Computed values

InSb in P3m1 / TM / computed gap between filled and empty levels 0.000 eV
Co4ZrMg in F-43m / PBEsol / density of states within about 0.4 eV of the Fermi level 1.212 states/eV per atom / spin polarisation near the Fermi level -42.66 % / largest spin moment on one atom 0.888 μB
TlKCl2 in R-3m, neutral H_i, 28-atom simulation cell / r2SCAN / largest shift of a host atom 0.138 Å
Y2CrMoCSi2 in Cm / r2SCAN+rVV10 (remark: doubtful: it includes the strain energy of another functional's geometry) / energy of formation -0.6 eV per atom